First-principles data

crystal & symmetry & system & functional & remark & theoretical bandgap energy [eV] & experiment \\
\hline
ScAuO2 & P63/mmc, no. 194 & +1% biaxial strain parallel to (0001) & GW (G0W0 from PBE) & - & 3.0 & - \\
Au2Tl2I3Br5 & P1, no. 1 & +1.5% biaxial strain parallel to (001) & HSE06 & - & 1.1 & - \\
LaSc2In2Ga & I4/mmm, no. 139 & - & PBEsol & - & 0.0 & - \\
OII-HfO2 & - & +1.2% biaxial strain parallel to (001) & RS-DDH & - & 5.2 & unstrained HfO2 (phase not stated): band gap 5.8 eV (approximate) \\
Sc3In3AlN7 & R3m, no. 160 & - & DD-RSH-CAM & doubtful: the step to a band edge, which was taken from another method's bands, may not hold here & 2.0 & - \\
Pb2SnSe2Te & P-3m1 & +1.5% biaxial strain in the (10-10) plane & rev-vdW-DF2 & doubtful: the gap is so narrow that the bands may be crossed or inverted & 0.1 & - \\
RbAlS2 & Ama2, no. 40 & - & DD-PBE0 & - & 5.6 & - \\
ZnGa4P4S & R3m, no. 160 & +1.5% biaxial strain parallel to (11-20) & HSE12 & - & 2.4 & - \\
TiSnPtS6 & R3, no. 146 & under 6 GPa & r²SCAN0 & - & 1.6 & - \\
B2PAs & Pmc21 & - & PBEsol & - & 0.7 & - \\
In3Ga2P3Sb2 & R3m, no. 160 & uniaxially strained by +3% along [1-100] & LDA & - & 0.0 & - \\
CBrN & Pmmn, no. 59 & - & rVV10 & - & 4.5 & - \\
MgCd2S2Te & P3m1, no. 156 & under 3 GPa & GW (G0W0 from PBE) & - & 0.8 & - \\
Ba2AuAs & Fm-3m, no. 225 & - & M06-HF & - & 4.8 & - \\
CsKAgSb & P21/m, no. 11 & -2.4% biaxial strain parallel to (001) & DD-r²SCANH & - & 2.0 & - \\
LaFCl2 & P63/mmc, no. 194 & - & PBEsol+D3 & - & 4.0 & - \\